Calculated properties

crystal & case & functional & remark & result \\
\hline
NH$_2$/NH-terminated amorphous Si$_3$N$_4$ (4.3 NH$_2$/nm², 4.3 NH/nm²) & reaction [C2H3O2]* + Hf(NO3)4 → NO3* + [C2H3O2]Hf(NO3)3 at a full inhibitor layer of acetic acid (bound by AcOH + NH2* → C2H3O2* + NH3; 4.3 per nm²), 1.16 nm² surface unit cell & optB88-vdW//r2SCAN+rVV10 & not checked against measurements; from a constrained structure, not a true saddle; its edge-sharing tetrahedra may be unusually reactive; one patch of a glass that a learned potential made; the slab has a lower form & transition-state energy relative to the separated reactants 1.25 eV; activation barrier relative to the adsorbed state 2.66 eV \\
adsorbate-free Si(001)-(2×1) & reaction NH3(g) → NH2* + H* (dissociative adsorption) at neighbouring atoms of two dimers in one row (bare Ge and bare Ge), surface cell area 2.36 nm² & RPBE//r2SCAN+rVV10 & r2SCAN+rVV10 missed its lab check on barriers; a state with two lone dangling bonds may have a lower, spin-polarized form & transition-state energy relative to the separated reactants 0.55 eV; reverse barrier 0.70 eV \\
bare (111) face of copper & reaction Ru(EtCp)2 → C14H17Ru* + H* (by C-H scission; Ru(EtCp)2 = bis(ethylcyclopentadienyl)ruthenium) at a full inhibitor layer of hexafluoroacetylacetone (enol) (bound by Hhfac → C5HO2F6* + ½ H2; 2.7 per nm²), 1.48 nm² surface unit cell & r2SCAN+rVV10 & not checked against measurements; the inhibitors move aside, over an unknown barrier & transition-state energy relative to the separated reactants 0.84 eV; activation barrier relative to the adsorbed state 1.54 eV; ΔE$_{TS}$ = E$_{TS}$(with inhibitor) − E$_{TS}$(without inhibitor), best site on each surface 0.88 eV; reaction energy to the adsorbed products, relative to the separated reactants 0.16 eV \\
OH-terminated amorphous HfO$_2$ (6.7 OH nm⁻²) & reaction O-H* + HfCp2Cl2 → O-Hf(C5H5)Cl2* + CpH (HfCp2Cl2 = dichlorobis(cyclopentadienyl)hafnium) at a full inhibitor layer of acetylacetone (enol) (bound by Hacac + OH* → C5H7O2* + H2O; 3.3 per nm²), less one molecule per cell,, 1.19 nm² surface unit cell & r2SCAN+rVV10 & not checked against measurements; from a constrained structure, not a true saddle; one patch of a glass that a learned potential made & transition-state energy relative to the separated reactants 1.87 eV; activation barrier relative to the adsorbed state 2.55 eV; ΔE$_{TS}$ = E$_{TS}$(with inhibitor) − E$_{TS}$(without inhibitor), best site on each surface 2.58 eV \\
bare (110) face of tungsten & reaction Hf(MeCp)2Me(OMe) → C14H19HfO* + H* (by C-H scission; Hf(MeCp)2Me(OMe) = methoxo(methyl)bis(methylcyclopentadienyl)hafnium) at a full inhibitor layer of pyridine (bound by pyridine → C5H4N* + ½ H2; 4.7 per nm²), less one molecule per cell,, 1.48 nm² surface unit cell & rev-vdW-DF2//r2SCAN+rVV10 & not checked against measurements; the reference layer relaxed to a lower form & transition-state energy relative to the separated reactants 0.76 eV; activation barrier relative to the adsorbed state 1.63 eV; ΔE$_{TS}$ = E$_{TS}$(with inhibitor) − E$_{TS}$(without inhibitor), best site on each surface 3.15 eV \\
OH-terminated amorphous SiO$_2$ (4.1 OH nm⁻²) & reaction O-H* + HfCl4 → O-HfCl3* + HCl at a full inhibitor layer of butylphosphonic acid (bound by BuPO3H2 + OH* → PC4H10O3* + H2O; 3.4 per nm²), 1.45 nm² surface unit cell & r2SCAN+rVV10 & not checked against measurements; an unconfirmed saddle; one patch of a glass that a learned potential made; the slab has a lower form & transition-state energy relative to the separated reactants 0.52 eV; activation barrier relative to the adsorbed state 2.53 eV; ΔE$_{TS}$ = E$_{TS}$(with inhibitor) − E$_{TS}$(without inhibitor), best site on each surface 1.25 eV \\
OH-terminated amorphous Al$_2$O$_3$ (7.2 OH nm⁻²) & reaction WF6 → WF5* + F* at a full inhibitor layer of acetic acid (bound by AcOH + OH* → C2H3O2* + H2O; 5.4 per nm²), 1.11 nm² surface unit cell & HSE06-D3(BJ)//r2SCAN+rVV10 & not checked against measurements; from a constrained structure, not a true saddle; one patch of a glass that a learned potential made; the reference layer relaxed to a lower form; the slab has a lower form & transition-state energy relative to the separated reactants 1.46 eV; activation barrier relative to the adsorbed state 1.92 eV; ΔE$_{TS}$ = E$_{TS}$(with inhibitor) − E$_{TS}$(without inhibitor), best site on each surface 2.96 eV \\
amorphous WO$_3$ with an OH density of 4.1 nm⁻², as a model of native W oxide & reaction [C4H9S]* + MoO2Cl2 → Cl* + [C4H9S]MoO2Cl at a full inhibitor layer of butanethiol (bound by BuSH + OH* → C4H9S* + H2O; 4.1 per nm²), 1.46 nm² surface unit cell & rev-vdW-DF2//r2SCAN+rVV10 & not checked against measurements; from a constrained structure, not a true saddle; one patch of a glass that a learned potential made & transition-state energy relative to the separated reactants 0.97 eV; activation barrier relative to the adsorbed state 1.56 eV \\
amorphous Ta2O5 with 4.7 OH per nm² & reaction O-H* + Hf(NMe2)4 → O-Hf(NMe2)3* + HNMe2 (Hf(NMe2)4 = tetrakis(dimethylamido)hafnium) at a full inhibitor layer of trimethoxy(propyl)silane (bound by Si(nPr)(OMe)3 + H* → SiC5H13O2* + CH4O; 1.6 per nm²), 1.27 nm² cell & ωB97M-V//r2SCAN+rVV10 & not checked against measurements; one patch of a glass that a learned potential made; other bonds change too; the slab has a lower form & transition-state energy relative to the separated reactants -1.68 eV; reaction energy to the adsorbed products, relative to the separated reactants -2.35 eV; ΔE$_{rxn}$ (separated reactants → separated products) -2.05 eV \\
OSG network (SiCOH) of composition Si$_{30}$C$_{10}$O$_{55}$H$_{30}$ with a third as many CH3 groups as silicon atoms & reaction Si-O + NH3 → Si-NH2 + H-O of one molecule with one Si-O bond, typical-bond average, N = 3 & rev-vdW-DF2 on r2SCAN+rVV10 geometries & barely checked against measurements; the glass is a bond-switching model; probably about 0.2 eV too low, to judge by coupled cluster on molecules & ΔE‡ (relative to the separated gas molecule and glass) 1.62 eV; E$_{act}$ with respect to the molecule's most favorable state next to the bond 1.39 eV \\
amorphous SiBCN with 8% H (modelled as Si28B24N54C8H10) & reaction B-N + H2 → B-H + H-N of one molecule with one B-N bond, at one 1.46 Å bond picked as typical, with the attacked B bonded to 2 N and 1 C, and the leaving N to 2 B and 1 Si at angles of 113° and 137° to the bond & rev-vdW-DF2 on r2SCAN+rVV10 geometries & barely checked against measurements; the glass is a bond-switching model; other bonds change too; this glass's gap and easiest reactions may be those of defects; probably about 0.2 eV too low, to judge by coupled cluster on molecules & ΔE‡ (relative to the separated gas molecule and glass) 1.84 eV; E$_{act}$ with respect to the molecule's most favorable state next to the bond 2.03 eV \\
a-SiN:H with 20 at.% H (Si$_{44}$N$_{62}$H$_{26}$ model) & reaction Si-N + H2O → Si-OH + H-N of one molecule with one Si-N bond, at one 1.74 Å bond chosen for a low-lying TS, where the attacked Si has 4 N neighbors and the leaving N has 1 H and 2 Si, at 115° and 124° to the bond & rev-vdW-DF2 on r2SCAN+rVV10 geometries & barely checked against measurements; the glass is a bond-switching model; probably about 0.2 eV too low, to judge by coupled cluster on molecules; the attacked bond doesn't fully break & ΔE‡ (relative to the separated gas molecule and glass) 0.28 eV \\
bare Ru(0001) & reaction [C6H15O3Si]* + Hf(NMe2)4 → NMe2* + [C6H15O3Si]Hf(NMe2)3* (Hf(NMe2)4 = tetrakis(dimethylamido)hafnium) at a full inhibitor layer of trimethoxy(propyl)silane (bound by Si(nPr)(OMe)3 → SiC6H15O3* + ½ H2; 1.9 per nm²), 1.57 nm² cell & rev-vdW-DF2//r2SCAN+rVV10 & not checked against measurements; an unconfirmed saddle & transition-state energy relative to the separated reactants 1.43 eV; activation barrier relative to the adsorbed state 2.07 eV \\
bare TiN(100) & reaction [CH3S]* + MoCl5 → Cl* + [CH3S]MoCl4* at a full inhibitor layer of methanethiol (bound by MeSH → CH3S* + ½ H2; 6.2 per nm²), less one molecule per cell,, 1.78 nm² cell & optB88-vdW//r2SCAN+rVV10 & not checked against measurements; from a constrained structure, not a true saddle; the top may be a constrained point on the way into the layer & transition-state energy relative to the separated reactants -1.13 eV \\
amorphous SiC:H with a hydrogen content of 42 at.% (simulation cell Si$_{40}$C$_{44}$H$_{60}$) & reaction Si-Si + NH3 → Si-NH2 + H-Si of one molecule with one Si-Si bond, single representative site, bond length 2.31 Å, nearest neighbors 1 H, 2 C and 1 Si for the attacked Si and 2 C and 2 Si for the leaving Si, whose other bonds lie at 103°, 113° and 114° to the breaking bond & r2SCAN+rVV10 & barely checked against measurements; the glass is a bond-switching model; other bonds change too; probably about 0.2 eV too low, to judge by coupled cluster on molecules & ΔE‡ (relative to the separated gas molecule and glass) 2.90 eV; E$_{act}$ with respect to the molecule's most favorable state next to the bond 2.99 eV \\
Cu native-oxide surrogate, Cu$_2$O(100) with 5.6 bridging OH per square nanometer & reaction MoO2Br2 → MoO2Br* + Br* (with one of the surface's OH pulled off it and onto the Mo), 1.43 nm² surface unit cell & optB88-vdW//r2SCAN+rVV10 & r2SCAN+rVV10 missed its lab check on barriers & transition-state energy relative to the separated reactants -0.75 eV \\
OH-terminated amorphous TiO$_2$ (4.1 OH nm⁻²) & reaction O-H* + MoO2Cl2 → O-MoO2Cl* + HCl at a full inhibitor layer of trimethoxy(propyl)silane (bound by Si(nPr)(OMe)3 + H* → SiC5H13O2* + CH4O; 2.0 per nm²), 1.46 nm² surface unit cell & ωB97M-V//r2SCAN+rVV10 & not checked against measurements; from a constrained structure, not a true saddle; one patch of a glass that a learned potential made; the products lie above the transition state & transition-state energy relative to the separated reactants -0.56 eV; ΔE$_{TS}$ = E$_{TS}$(with inhibitor) − E$_{TS}$(without inhibitor), best site on each surface 0.22 eV \\
(0001) surface of wurtzite CoO bearing 5.7 bridging OH groups per square nanometre, representing cobalt native oxide & reaction [C4H9S]* + Hf(NMe2)4 → NMe2* + [C4H9S]Hf(NMe2)3 (Hf(NMe2)4 = tetrakis(dimethylamido)hafnium) at a full inhibitor layer of butanethiol (bound by BuSH + OH* → C4H9S* + H2O; 5.7 per nm²), less one molecule per cell,, 1.40 nm² surface unit cell & r2SCAN+rVV10 & not checked against measurements; from a constrained structure, not a true saddle & transition-state energy relative to the separated reactants 4.03 eV; activation barrier relative to the adsorbed state 4.60 eV \\
amorphous SiCN:H with a hydrogen content of 21 at.% (simulation cell Si$_{46}$N$_{32}$C$_{26}$H$_{28}$) & reaction Si-C + H2O → Si-OH + H-C of one molecule with one Si-C bond, lowest of all such bonds tested & r2SCAN+rVV10 & barely checked against measurements; the glass is a bond-switching model; this glass's gap and easiest reactions may be those of defects; probably about 0.2 eV too low, to judge by coupled cluster on molecules & ΔE‡ (relative to the separated gas molecule and glass) 0.12 eV \\
glassy LaAlO$_3$ & reaction La-O + H2O → La-OH + H-O of one molecule with one La-O bond, one typical site: 2.48 Å bond, attacked La with 8 O neighbors, leaving O with 4 La neighbors, angles to the bond 94°, 98° and 147° & PBE0-D3(BJ) on r2SCAN+rVV10 geometries & barely checked against measurements; a learned potential made the glass; other bonds change too; probably about 0.2 eV too low, to judge by coupled cluster on molecules; the search is unsure in glasses with a metal; the attacked bond doesn't fully break & ΔE‡ (relative to the separated gas molecule and glass) 0.00 eV; E$_{act}$ with respect to the molecule's most favorable state next to the bond 0.20 eV \\
bare (110) face of molybdenum & reaction MoO2Cl2 → MoO2Cl2* (between the inhibitors) at a full inhibitor layer of butanal (bound by butanal → C4H7O* + ½ H2; 5.9 per nm²), 1.54 nm² surface unit cell & optB88-vdW//r2SCAN+rVV10 & not checked against measurements; the top may be a constrained point on the way into the layer & transition-state energy relative to the separated reactants 0.56 eV \\
pristine NiAl(110) & reaction [C6H6N]* + HfCl4 → Cl* + [C6H6N]HfCl3 at a full inhibitor layer of aniline (bound by aniline → C6H6N* + ½ H2; 4.3 per nm²), less one molecule per cell,, 0.92 nm² surface unit cell & r2SCAN+rVV10 & not checked against measurements; from a constrained structure, not a true saddle & transition-state energy relative to the separated reactants -0.15 eV; activation barrier relative to the adsorbed state 0.49 eV \\
bare Co(0001) & reaction MoCl5 → MoCl5* (between the inhibitors) at a full inhibitor layer of acetic acid (bound by AcOH → C2H3O2* + ½ H2; 6.8 per nm²), less one molecule per cell,, 1.47 nm² cell & rev-vdW-DF2//r2SCAN+rVV10 & not checked against measurements; the inhibitors move aside, over an unknown barrier; the top may be a constrained point on the way into the layer & transition-state energy relative to the separated reactants -1.27 eV \\
hydroxylated monoclinic ZrO$_2$($\bar{1}$11) facet bearing 4.5 bridging OH groups per square nanometer & reaction [C5H13O2Si]* + HfCl4 → Cl* + [C5H13O2Si]HfCl3* at a full inhibitor layer of trimethoxy(propyl)silane (bound by Si(nPr)(OMe)3 + H* → SiC5H13O2* + CH4O; 2.3 per nm²), 1.33 nm² surface unit cell & ωB97M-V//r2SCAN+rVV10 & not checked against measurements; from a constrained structure, not a true saddle; the constraint may raise the top & transition-state energy relative to the separated reactants 0.54 eV; activation barrier relative to the adsorbed state 0.99 eV \\